Simulation summary

According to MS2, hexagonal MnSb (AFM stacking of FM (0001) layers) has a net magnetic moment μ of 0.00 Bohr magnetons per atom. Experimentally, MnSb (P63/mmc) has a saturation moment per atom of 1.75 μB. According to DFT-PBE, Ca2VNbO6 (P4/mmm) has a net magnetic moment μ of 0.16 Bohr magnetons per atom.